Calculated properties

DFT-r2SCAN gives Cd5Zn2Se2Te5 [R3m, no. 160] (under uniaxial strain of +1.6% in the [0001] direction) a ΔE vs. the undeformed cell of 1.459 meV per atom and a uniaxial stress σ (positive in tension) of 1.002 GPa.